DFT (r2SCAN) run on Ca2Zn2As3 (P-1, no. 2) finished: cell length a = 4.174 Å, length of lattice vector b = 8.064 Å, unit-cell edge length c = 9.626 Å
rev-vdW-DF2 run on Ca2PtAuN (P4/mmm), neutral Pt-on-Au antisite, 30-atom cell finished: DOS near EF (about ±0.4 eV) = 0.420 states/eV per atom
DFT (PBEsol) run on Zr3CN (R3m, no. 160), neutral zirconium monovacancy (next to 3 C and 3 N), supercell size: 35 atoms (remark: doubtful: the average over energy may be far from the value at the Fermi level itself, and can even change the other way) finished: DOS near EF (about ±0.4 eV) = 0.558 states/eV per atom
SCAN run on KSnH (Ama2), (100) surface, 14.0 Å film finished: E_vac − E_VBM = 2.91 eV
DFT (PBEsol) run on Sr3Al2SnO9 (P-3m1, no. 164) finished: average volume per atom = 11.7 A^3/atom
hybrid DFT (HSE06) run on ordered AlAs0.75Sb0.25 (I212121, no. 24), tin substitutional on antimony, 1/4 substitution finished: calculated largest energy gap near the Fermi level = 0.930 eV, calculated energy gap between occupied and unoccupied states = 0.000 eV, maximum atom-resolved spin moment = 0.261 μ_B
HSEsol run on Sc6GeSe2S3 (C2/m, no. 12) finished: calculated band gap Eg = 0.00 eV
PET-OMAD-S (machine-learned potential) run on Li2YLuS4 (I-4m2) finished: Voigt–Reuss–Hill shear modulus = 34.68 GPa, VRH Young's modulus = 86.39 GPa, highest zone-center phonon frequency of the computed cell = 295.9 cm-1, mixing energy relative to LiLuS2 and LiYS2 in the I41/amd structure = 5.893 meV per atom, ν_VRH = 0.245, longitudinal acoustic velocity (polycrystalline average) = 4.852 km s⁻¹
DFT (PBEsol) run on Sc4GeS3, (100)-oriented slab, approx. thickness 8 Å, Ce instead of the outermost Sc finished: DOS near EF (about ±0.2 eV) = 2.007 states/eV per atom, spin polarization near the Fermi level = 28.68 %
PET-OMat-S (machine-learned potential) run on PdNi2B (Cmcm, no. 63) (remark: without LO-TO splitting) finished: maximum zone-center phonon frequency (no LO-TO splitting) = 537 cm-1
hybrid DFT (HSE06) run on (11-20) Ba5Sr2Au2 surface (P-3m1, no. 164), 6.7 Å slab finished: calculated band gap Eg = 0.00 eV
DFT (r2SCAN) run on Cd4HgS4Se (P1, no. 1), bismuth substitutional on sulfur (site 4 of 4), 1/12 substitution finished: cell length a = 4.234 Å, length of lattice vector b = 5.989 Å, unit-cell edge length c = 11.18 Å, average nearest-neighbor distance at the 4-coordinate dopant site = 2.837 Å, atomic volume change ΔΩ/Ω0 = 2.517 %
SG4 run on MgNi4Zn (F-43m), In substituting for Zn, 1 in 4 finished: ΔE_sub = -0.24 eV
hybrid DFT (HSE06) run on Hf6Fe5Ni (Immm), (001) surface, 19.8 Å film finished: E_vac − EF = 4.25 eV
r²SCAN+rVV10 run on Mo4Co3 (P6/mmm, no. 191), vanadium substitutional on molybdenum (14-fold site), V doping level: 6.25% finished: DOS near EF (about ±0.4 eV) = 0.985 states/eV per atom
GAM run on orthorhombic AgCNS, tin substitutional on silver, 1/8 substitution (remark: doubtful: it includes the strain energy of another functional's geometry) finished: ΔE_sub = 1.01 eV
SevenNet-l3i5+D3(BJ) (machine-learned potential) run on Zr4S3OH4Br4 (R3m, no. 160) finished: average volume per atom = 18.1 A^3/atom
AM05 run on Y4Sb3Bi (Pm-3m), neutral Y vacancy (next to 6 Sb), 32-atom cell finished: calculated energy gap between occupied and unoccupied states = 0.000 eV
DFT (r2SCAN) run on Pd3Cu3Sn2 (Pmmm, no. 47) finished: average volume per atom = 15.0 A^3/atom
hybrid DFT (HSE06) run on (110) ordered Mg0.5Zn0.5Sc surface (P4/mmm, no. 123), 9.4 Å slab finished: calculated band gap Eg = 0.00 eV
DFT-LDA run on TlCuZrSe3 (Cmcm), neutral Zr interstitial, 36-atom cell, from the pure elements (remark: doubtful: it includes the strain energy of another functional's geometry) finished: E_f = 0.35 eV
hybrid DFT (HSE06) run on BaS6 (C2/c, no. 15) finished: calculated band gap Eg = 2.74 eV
DFT (PBEsol) run on (001) LaSn surface (Cmcm, no. 63), 11.0 Å slab finished: DOS near EF (about ±0.2 eV) = 0.908 states/eV per atom
r²SCAN+D3(BJ) run on In2GaSe3 (C2/m), Pb substituting for Ga, 1 in 6 finished: cell length a = 11.49 Å, length of lattice vector b = 4.015 Å, unit-cell edge length c = 14.38 Å, average nearest-neighbor distance at the 4-coordinate dopant site = 2.864 Å, atomic volume change ΔΩ/Ω0 = -0.087 %
hybrid DFT (HSE06) run on (101) HfTi2Al4 surface (I4/mmm, no. 139), 16.6 Å slab (remark: doubtful: it includes the strain energy of another functional's geometry) finished: γ_surf = 1.88 J/m²
DFT (r2SCAN) run on (010) TiTaAl4 surface (Cmcm, no. 63), 6.1 Å slab finished: E_vac − EF = 4.24 eV
DFT (r2SCAN) run on Ca3Au4Ge2 (C2/m, no. 12), neutral germanium monovacancy, 36-atom supercell, referenced to the pure elements finished: E_f = 1.13 eV
DFT-LDA run on Nb2SbO7F (Cmmm, no. 65) finished: reciprocal of the direction-averaged inverse hole effective mass = 2.263 m₀
DFT (PBEsol) run on Sc2Rh5CuB2 (P4/mbm, no. 127), nickel substitutional on copper, 1/4 substitution finished: ΔE_sub = 0.29 eV
r²SCAN+SOC run on (100) Mg5In2Ga surface (I4/mmm, no. 139), 11.1 Å slab (remark: doubtful: it includes the strain energy of another functional's geometry) finished: γ_surf = 0.69 J/m²
optB88-vdW run on ThSi2-type YSi2 (I41/amd, no. 141), antimony substitutional on silicon, 1/36 substitution (remark: doubtful: it includes the strain energy of another functional's geometry) finished: ΔE_sub = 0.93 eV
DFT (PBEsol) run on TaW2MoSi8 (C2/m, no. 12), neutral tantalum-on-tungsten antisite, 36-atom supercell, referenced to the pure elements finished: E_f = -0.13 eV